Computed values

* Cd2CuGaS4 [I-4]: DFT (PBEsol) hole mass (harmonic mean over directions) 0.287 m_e, shear modulus (Hill average) 25.24 GPa, Young's modulus (Hill average) 67.89 GPa, elastic constant C11 94.95 GPa, elastic constant C12 63.70 GPa
* CsNa2SbO4 [I-42m]: TASK (remark: doubtful) hole mass (harmonic mean over directions) 2.024 m_e
* HgP2 [Pna21]: MN15-L hole mass (harmonic mean over directions) 0.445 m_e
* HfSe12Sn5 [C2]: SG4 (remark: doubtful: it relaxed to a cell whose proportions differ from the given one's by over 8%) hole mass (harmonic mean over directions) 1.918 m_e, energy of mixing from SnSe2 and HfSe2 in the Fdd2 structure 43.66 meV/atom